DFT results

| crystal | symmetry | system | theory | remark | result |
|---|---|---|---|---|---|
| SiSn | R-3m | Ga_Si center, 1 of 14 replaced | DFT-PBEsol | - | a 4.234 angstrom; lattice constant c 20.84 angstrom; average distance from the dopant site to its 4 nearest neighbors 2.551 angstrom; per-atom volume change ΔV/V0 0.393 % |
| rubidium hexafluorostannate | P-3m1 | (11-20) face, 9.3 Å thick film | RPBE | - | ionization potential (IP) 8.01 eV |
| Ga2AlP3 | Imm2 | (010) surface, 11.7 Å film | PBE+D3 | - | computed lowest direct bandgap 1.777 eV |
| lanthanum tantalate | Cmc2_1 | (010) face, 22.0 Å thick film | DFT-PBEsol | - | ionization potential (IP) 6.31 eV |
| Ge3Si3N8 | C2 | Cu_i (q = 0) center, 28-atom host supercell, chemical potentials taken from the elemental phases | MACE-MPA-0 (machine-learned potential) | - | E_form 4.70 eV |
| Ba2SrPbO | P4/mmm | Zr_Sr center, 25% Zr doping, +3.6% biaxial strain in the (001) plane | PBE0 | doubtful: differences from other cells or methods may come from unequal k-meshes, smearings or other settings | total spin magnetic moment of the cell 2 μ_B; largest local spin magnetic moment μ_spin 0.771 μ_B |
| Ga4ScAlAs6 | Cm | - | DFT-PBE | - | heat of formation -0.42 eV/atom |
| Pb3S2Te | P-3m1 | Se_Te center, 1 of 4 replaced | DFT-PBE | - | substitution energy E_sub -0.33 eV |
| Al6PAs2Sb3 | P3m1 | Si_Sb center (site 3 of 3), 1 of 12 replaced | DFT-PBEsol | - | substitution energy E_sub 0.66 eV |
| Pb5S4Se | Immm | (010) surface, 5.9 Å film | revTPSS | - | ionization potential (IP) 4.31 eV |
| rock salt scandium bismuthide | Fm-3m | - | PET-OMAD-S (machine-learned potential) | - | heat of formation -0.74 eV/atom |
| Ge2TeSe | - | sheet | DFT-PBE | - | conduction band minimum below the vacuum level 3.37 eV |
| In3Al2As5 | Imm2 | (100) face, 8.4 Å thick film | DFT-PBEsol | - | ionization potential (IP) 5.15 eV |
| BiSb5Te6 | P3m1 | Ge_Sb center (site 5 of 5), 6.67% Ge doping | DFT-HSE06 | doubtful: the step to a band edge, which was taken from another method's bands, may not hold here | computed occupied-unoccupied gap 0.000 eV |
| InCu3O2 | R-3m | (0001) surface, 13.0 Å film | DFT (LDA) | - | conduction band minimum below the vacuum level 4.23 eV |
| Li3AgCl3Br | I4mm | (100) face, 10.3 Å thick film | DFT-PBEsol | - | conduction band minimum below the vacuum level 3.11 eV |